Computed values

| crystal | symmetry | case | theory | average nearest-neighbor distance ⟨d_NN⟩ [Å] | minimum distance from Zr to its nearest neighbors [Å] | longest Zr bond length in the first coordination shell [Å] |
|---|---|---|---|---|---|---|
| HfZr₂CN₂ | I4mm, tetragonal | (001) in-plane biaxial strain of +2.4%, no out-of-plane cell relaxation | DFT (PBE) | 2.302 | 2.308 | 2.364 |